Simulation summary

crystal, symmetry, case, theory, remark, result
4H-silicon carbide, P6_3mc, "C_i center, net magnetization 1 μB (q = +1), 2 μB (q = 0)", DD-r2SCAN, "the spin is unsure; such barriers missed their lab check, and real ones can be far lower", Marcus capture barrier (electron capture at charge +1) 1.10 eV; Marcus capture barrier (hole capture at charge 0) 0.69 eV
amorphous In-Ga-Zn-O (In:Ga:Zn = 2:2:1), -, "O atom (bonded to 1 In and 2 Ga; to 2 In and 2 Ga without the defect; 1.44 Å from the defect) at interstitial H (charge +1; as a hydroxyl; nearest metals Ga at 2.5 Å, Ga at 2.5 Å, In at 2.6 Å, Ga at 2.7 Å and In at 3.1 Å)", r²SCAN, such values missed their lab check; a learned potential made the glass, quadrupole coupling C_Q of ¹⁷O 2.16 MHz; field-gradient asymmetry η 0.20
splitting of a free RuOF molecule into neutral RuF and O fragments, -, -, PBE0-D3(BJ)//ωB97X-D3(BJ), not checked against measurements; a ground state's spin is unsure, bond dissociation energy at 0 K 4.89 eV
Al2O3 (amorphous) on Ga2O3(-201) (β phase), -, O atom (bonded to 3 Al at 1.79 to 1.93 Å and 1 Ga at 2.14 Å; 1.0 Å into the amorphous Al2O3 from the interface) in a stack, r2SCAN ΔSCF on HSE06 geometries, atoms' shifts narrowly missed their lab check; one small model of the interface; the glass has partly ordered; includes this model's interface dipole, core-level O 1s binding-energy shift (relative to the mean line inside the β-Ga2O3) 0.25 eV